Simulation summary

formula & symmetry & method & formation enthalpy [eV atom⁻¹] \\
\hline
NaTa3S6 & R32 & r²SCAN+rVV10 & -1.33 \\
Ni3Be2Si4 & Pnnm & r2SCAN meta-GGA & -0.33 \\